Compound, System, Theory, Remark, Result
decomposition of surface-bound N2H4 to 2 surface-bound NH2 fragments on the Mo(321) facet, -, optB88-vdW//rev-vdW-DF2, the same calculation in rev-vdW-DF2 missed its lab check, activation barrier relative to the adsorbed reactant 0.12 eV; TS energy vs. gas-phase reactant -1.73 eV
HCl(ads) → Cl(ads) + H(ads) on Rh(111) at 6.0 nm⁻² I precoverage, 1.01 nm² cell, RPBE//rev-vdW-DF2, "the reactant is unbound in this method, so this means little", activation barrier relative to the adsorbed reactant 0.34 eV
reaction Ti(N(CH3)2)4* → Ti(CH3NCH2)(N(CH3)2)3* + H* on Si-terminated C54-TiSi2(111) precovered with 8.8 Si per nm², 1.82 nm² cell, rev-vdW-DF2, "this method missed its lab check on clean surfaces' barriers; the barrier may be far too high, as the path may not begin at the reactant's lowest pose; the search may have missed a lower arrangement of the layer", activation barrier relative to the adsorbed reactant 1.23 eV; TS energy vs. gas-phase reactant -0.45 eV
the reaction Ir(C2H4)(Cp)* → Ir(C2H4)* + (Cp)* on Si-terminated IrSi(011) (axes b < a < c), -, rev-vdW-DF2, this method missed its lab check, activation barrier relative to the adsorbed reactant 0.36 eV
*CHCOH → *CCOH + *H over Ru(10-11), -, rev-vdW-DF2, this method missed its lab check, activation barrier relative to the adsorbed reactant 0.67 eV; TS energy vs. gas-phase reactant -3.30 eV
cyclo[CH2CHCHCHCHCHCHCH]* → cyclo[CCHCH2CHCHCHCHCH]* + H* on Cu(111), -, optB88-vdW//rev-vdW-DF2, the same calculation in rev-vdW-DF2 missed its lab check, activation barrier relative to the adsorbed reactant 1.59 eV
scission of surface-bound Co(CO)(NO) into surface-bound Co(NO) and CO on Co(0001), -, RPBE//rev-vdW-DF2, a ligand is bound by another atom than usual, activation barrier relative to the adsorbed reactant 0.17 eV
the reaction CH2CHCH(CH2)O* → CH2CHCHCH2* + O* on Ir(111), -, optB88-vdW//rev-vdW-DF2, the same calculation in rev-vdW-DF2 missed its lab check, activation barrier relative to the adsorbed reactant 1.00 eV